Q: What does r²SCAN give for a Ga atom (bonded to 4 O; 3.29 Å from the defect) at interstitial H (charge -1; as a hydroxyl; nearest metals Zn at 2.6 Å, In at 2.7 Å, In at 2.7 Å, Ga at 3.0 Å and Ga at 3.3 Å) in low-density non-crystalline InGaZnO₄ (mass density 5.24 g/cm³) (remark: such values missed their lab check; a learned potential made the glass; metals trap two of the electrons, and in HSE06 such forms are almost never as stable as charge +1; includes a lasting rearrangement of the glass)?
A: The ⁷¹Ga quadrupole coupling C_Q (eQV_zz/h) is -14.7 MHz and the asymmetry parameter of the nuclear quadrupole interaction is 0.85.